First-principles data

* GaSiAsP2 in Pnma: r2SCAN meta-GGA net moment 0.00 μB per atom
* lithium metastannate (Li2SnO3) in C2/m, no. 12: HSE06 hybrid DFT calculated least direct gap 5.25 eV
* Li8ZrO6 in R-3: r²SCAN, averaged at 300 K mean hole mass 3.04 mₑ
* Zr2Nb3Se in P4/nmm, no. 129: r2SCAN meta-GGA logarithmic mean energy of the phonons that couple 11.6 meV, London penetration depth without defects in r2SCAN 69 nm, coherence length without defects in r2SCAN 16 nm, spread of the superconducting gap over the Fermi surface in r2SCAN 35 %, product of λ and the phonons' mean square energy in r2SCAN 266 meV²
* LiNbWO6 in R3: r2SCAN meta-GGA static permittivity 35.7
* CaPdZn in Pnma, no. 62: r2SCAN meta-GGA lowest plasma frequency of any direction 4.49 eV, highest plasma frequency of any direction 5.32 eV, root-mean-square Fermi velocity 7.06 10⁵ m/s, resistivity times mean free path 15.6 10⁻¹⁶ Ω m², resistivity times mean free path, along the best axis 12.6 10⁻¹⁶ Ω m², resistivity times mean free path, along the worst axis 18.2 10⁻¹⁶ Ω m²
* CsMgAs in P4/nmm: G₀W₀@r²SCAN (with r²SCAN's spin-orbit coupling added) calculated least direct gap by G0W0 with spin-orbit coupling 2.27 eV, calculated excess of the least direct gap over the band gap by G0W0 with spin-orbit coupling 0.06 eV
* BaSn3Sb4 in Pm-3m, wavelength: 800, thickness: 10: GGA-PBEsol least plasma energy over polarisations 5.22 eV, reflectance at 800 nm 80 %, plasmonic quality −ε1/ε2 at 800 nm 1.18, lightness L* 92, redness a* -2, yellowness b* 2
* ScMgIn in P-62m, no. 189: r2SCAN meta-GGA phonon-limited resistivity at 300 K along the best direction in r2SCAN 23.52 μΩ cm, ratio of the highest to the lowest resistivity by direction in r2SCAN 2.27, phonon-limited resistivity at 77 K by Ziman's formula in r2SCAN 6.47 μΩ cm, rise of the phonon-limited resistivity with temperature at 300 K in r2SCAN 0.357 % per K, Drude lifetime of the electrons at 300 K in r2SCAN 41.9 fs, plasma energy in r2SCAN 1.77 eV
* Cs2NbOCl5 in I4mm, no. 107: r²SCAN+rVV10 volume 28.9 Å³ per atom
* CsSnI2Cl in Pmc2_1, no. 26: r²SCAN+rVV10 mean electron mass 0.17 electron masses
* PtAuO4 in Cmmm, no. 65: r2SCAN meta-GGA volume 11.4 Å³ per atom